DFT results

reaction 27 Mo2N(s) + Mo((CH3)3CN)2(N(CH3)2)2(g) → 12 Mo2C(s) + 31 MoN(s) + 15 H2(g); optB88-vdW//rev-vdW-DF2 (remark: this method missed its lab check, putting depositions too far uphill); reaction energy without zero-point or thermal corrections: -5.97 eV; free energy of reaction, ΔG<sub>r</sub>, at 200 °C and a partial pressure of 1 bar for each gas: -15.30 eV; free energy of reaction, ΔG<sub>r</sub>, at 300 °C and a partial pressure of 1 bar for each gas: -16.53 eV; free energy of reaction, ΔG<sub>r</sub>, at 400 °C and a partial pressure of 1 bar for each gas: -17.77 eV
reaction Pt(acac)2(g) + 8 O2(g) → Pt(s) + 10 CO2(g) + 7 H2(g), acac: acetylacetonate; optB88-vdW//rev-vdW-DF2 (remark: this method missed its lab check, putting depositions too far uphill); reaction energy without zero-point or thermal corrections: -31.35 eV; free energy of reaction, ΔG<sub>r</sub>, at 200 °C and a partial pressure of 1 bar for each gas: -37.06 eV; free energy of reaction, ΔG<sub>r</sub>, at 300 °C and a partial pressure of 1 bar for each gas: -38.00 eV; free energy of reaction, ΔG<sub>r</sub>, at 400 °C and a partial pressure of 1 bar for each gas: -38.96 eV
reaction Mo(acac)3(g) + 5/4 CH3CH2OH(g) → Mo(s) + 7/2 CH3CCC(CH3)O(g) + 15/4 H2O(g), acac: acetylacetonate; rev-vdW-DF2 (remark: this method missed its lab check, putting depositions too far uphill); reaction energy without zero-point or thermal corrections: 8.49 eV; free energy of reaction, ΔG<sub>r</sub>, at 200 °C and a partial pressure of 1 bar for each gas: 3.55 eV; free energy of reaction, ΔG<sub>r</sub>, at 300 °C and a partial pressure of 1 bar for each gas: 2.59 eV; free energy of reaction, ΔG<sub>r</sub>, at 400 °C and a partial pressure of 1 bar for each gas: 1.65 eV
Ni(CO)<sub>4</sub>(g) + Al(CH<sub>3</sub>)<sub>3</sub>(g) → NiAl(s) + 4 CO(g) + 3 CH<sub>3</sub>(g); RPBE//rev-vdW-DF2 (remark: this method missed its lab check, putting depositions too far uphill); reaction energy without zero-point or thermal corrections: 6.39 eV; free energy of reaction, ΔG<sub>r</sub>, at 200 °C and a partial pressure of 1 bar for each gas: 2.75 eV; free energy of reaction, ΔG<sub>r</sub>, at 300 °C and a partial pressure of 1 bar for each gas: 2.09 eV; free energy of reaction, ΔG<sub>r</sub>, at 400 °C and a partial pressure of 1 bar for each gas: 1.43 eV
the reaction Ti(CH3)Cl3(g) + Si2H6(g) → TiSi2(s) + H2(g) + CH4(g) + 3 HCl(g); RPBE//rev-vdW-DF2 (remark: this method missed its lab check, putting depositions too far uphill); reaction energy without zero-point or thermal corrections: 1.14 eV; free energy of reaction, ΔG<sub>r</sub>, at 200 °C and a partial pressure of 1 bar for each gas: -0.30 eV; free energy of reaction, ΔG<sub>r</sub>, at 300 °C and a partial pressure of 1 bar for each gas: -0.60 eV; free energy of reaction, ΔG<sub>r</sub>, at 400 °C and a partial pressure of 1 bar for each gas: -0.89 eV
reaction Co(tmeda)Cl2(g) + CH3OH(g) → Co(s) + CH3N(CH3)CHCHN(CH3)CH3(g) + HCHO(g) + H2(g) + 2 HCl(g), tmeda: tetramethylethylenediamine; r²SCAN+rVV10//rev-vdW-DF2 (remark: this method missed its lab check, putting depositions too far uphill); reaction energy without zero-point or thermal corrections: 4.02 eV; free energy of reaction, ΔG<sub>r</sub>, at 200 °C and a partial pressure of 1 bar for each gas: 1.49 eV; free energy of reaction, ΔG<sub>r</sub>, at 300 °C and a partial pressure of 1 bar for each gas: 1.08 eV; free energy of reaction, ΔG<sub>r</sub>, at 400 °C and a partial pressure of 1 bar for each gas: 0.66 eV
reaction 2 Mo(N(CH3)2)4(g) + 8/3 (CH3)3CNH2(g) → Mo2N(s) + 8/3 CH3C(CH2)CH3(g) + 8 HN(CH3)2(g) + 5/6 N2(g); optB88-vdW//rev-vdW-DF2 (remark: this method missed its lab check, putting depositions too far uphill); reaction energy without zero-point or thermal corrections: 0.08 eV; free energy of reaction, ΔG<sub>r</sub>, at 200 °C and a partial pressure of 1 bar for each gas: -5.39 eV; free energy of reaction, ΔG<sub>r</sub>, at 300 °C and a partial pressure of 1 bar for each gas: -6.46 eV; free energy of reaction, ΔG<sub>r</sub>, at 400 °C and a partial pressure of 1 bar for each gas: -7.51 eV
reaction WCl<sub>5</sub>(g) + 5/2 HCHO(g) → W(s) + 5/2 CO(g) + 5 HCl(g), per W atom deposited; rev-vdW-DF2 (remark: this method missed its lab check, putting depositions too far uphill); reaction energy without zero-point or thermal corrections: 1.74 eV; free energy of reaction, ΔG<sub>r</sub>, at 200 °C and a partial pressure of 1 bar for each gas: -1.18 eV; free energy of reaction, ΔG<sub>r</sub>, at 300 °C and a partial pressure of 1 bar for each gas: -1.70 eV; free energy of reaction, ΔG<sub>r</sub>, at 400 °C and a partial pressure of 1 bar for each gas: -2.22 eV